Calculated properties

Co2WSi2 (I4/mmm, No. 139), (1 0 0)-oriented surface, d_slab = 3.5 Å by PBEsol+SOC -> electronic density of states near the Fermi level (within about 0.2 eV) 0.958 states/eV per atom, max. atomic spin moment ms 0.880 μB, maximum on-site orbital magnetic moment (absolute value) 0.078 μB
Y6C2NTe3, (010) film, about 11 Å thick ({11-20} on the underlying hexagonal axes), with Se for the outermost Te by GGA-PBEsol -> electronic density of states near the Fermi level (within about 0.2 eV) 0.418 states/eV per atom
LaPt (Fm-3m, No. 225), (1 1 0)-oriented surface, d_slab = 16.8 Å by GGA-PBEsol -> electronic density of states near the Fermi level (within about 0.2 eV) 0.576 states/eV per atom
Au2AgIn2 (Pmmn), (010) surface, 9.3 Å film by HSE06 (remark: doubtful) -> electronic density of states near the Fermi level (within about 0.2 eV) 0.228 states/eV per atom
NbWMo (I4mm, No. 107) by r2SCAN+SOC -> electronic density of states near the Fermi level (within about 0.2 eV) 0.395 states/eV per atom, ⟨vF⟩ 7.882 10⁵ m/s
Sc4Pd2AuGa (R-3m, No. 166), (10-10)-oriented surface, d_slab = 4.0 Å by HSE06 -> electronic density of states near the Fermi level (within about 0.2 eV) 0.721 states/eV per atom
CaCu4Zn4, thin film exposing the (101) face, ≈11-Å-thick layer, indices in the ordered crystal's lattice basis by GGA-PBEsol -> electronic density of states near the Fermi level (within about 0.2 eV) 0.430 states/eV per atom
Sc3NiAl5 (P-62m, No. 189) by SG4 -> electronic density of states near the Fermi level (within about 0.2 eV) 0.361 states/eV per atom
L10 VRh, (1 0 1)-oriented surface, d_slab = 10.8 Å by HSE06 (remark: doubtful: the cells may differ in a second way, such as a distortion that only some of them made, so their differences needn't come from the stated change) -> electronic density of states near the Fermi level (within about 0.2 eV) 0.617 states/eV per atom
SrAu2Ga2Sn, (11-20) film, about 9 Å thick, with Cu for the outermost Au by HSE06 (remark: doubtful) -> electronic density of states near the Fermi level (within about 0.2 eV) 0.331 states/eV per atom
Hf4TiN5 (I4/m, No. 87), (0 0 1)-oriented surface, d_slab = 8.9 Å by vdW-DF3-opt2 -> electronic density of states near the Fermi level (within about 0.2 eV) 0.446 states/eV per atom
Ti3Co2Al (P4/mmm, No. 123) by GGA-PBEsol -> electronic density of states near the Fermi level (within about 0.2 eV) 1.000 states/eV per atom, spin polarization near the Fermi level 9.78 %, max. atomic spin moment ms 0.225 μB
MgZrSb2 (P-3m1, No. 164), (10-10)-oriented surface, d_slab = 14.1 Å by GGA-PBEsol -> electronic density of states near the Fermi level (within about 0.2 eV) 0.357 states/eV per atom
Zr3Al2 (P42/mnm, No. 136), (1 0 0)-oriented surface, d_slab = 3.8 Å by GGA-PBEsol -> electronic density of states near the Fermi level (within about 0.2 eV) 1.442 states/eV per atom
WRh2 (Pnma, No. 62), (0 1 0)-oriented surface, d_slab = 4.3 Å by r²SCAN -> electronic density of states near the Fermi level (within about 0.2 eV) 1.121 states/eV per atom
OsAl, thin film exposing the (110) face, thickness ≈ 11 Å, Ir substituted for the outermost Os by GGA-PBEsol -> electronic density of states near the Fermi level (within about 0.2 eV) 0.666 states/eV per atom